Simulation summary

PBEsol predicts that Ta diffusion along the coincidence-site-lattice interface between Rh(111) and O-terminated α-quartz SiO2(0001) (13:4 heterointerface supercell, azimuthal angle 13.9°, misfit strain of -1.5% and -1.5% accommodated in SiO2) (remark: the same calculation in r2SCAN missed its lab check; an idealized interface; metastable, as the host can rebuild around the defect) has an energy of the Ta interstitial or interstitialcy above the most stable state of Ta there of 1.59 eV.